Calculated properties

Compound & Symmetry & Theory & Shear modulus [GPa] & Young's modulus [GPa] \\
\hline
lutetium manganese gallium silicide (Lu$_{3}$Mn$_{3}$Ga$_{2}$Si) & P$\bar{6}$2m & r²SCAN & 62 & 149 \\
Cu$_{2}$SeSiTe$_{2}$ & Cmc2$_{1}$ & r²SCAN+rVV10 & 29 & 75 \\
calcium bismuth oxide (Ca$_{4}$Bi$_{2}$O$_{9}$) & P$\bar{3}$c1 & r²SCAN & 50 & 131 \\
scandium aluminum carbide (Sc$_{3}$AlC$_{4}$) & Immm & GGA-PBEsol & 134 & 320 \\
Fe11O12 & P-1 & r²SCAN+U & 68 & 180 \\
praseodymium indium oxide (Pr$_{3}$InO) & Pm$\bar{3}$m & r²SCAN+rVV10 & 47 & 118 \\
V2Co3Ga3 & Immm & LDA & 99 & 258 \\
intermetallic MnRu$_{3}$ & P6$_{3}$/mmc & r²SCAN & 133 & 335 \\
Nd5GaTe4 & I4/m & r²SCAN+rVV10 & 34 & 86 \\
LiSb4Te7 & P-3m1 & r²SCAN+rVV10 & 17 & 43 \\
intermetallic Pd$_{4}$Cu$_{3}$ & C2/m & r²SCAN & 48 & 131 \\
ordered HgTe$_{0.2}$Se$_{0.8}$ & I$\bar{4}$ & r²SCAN+rVV10 & 13 & 35 \\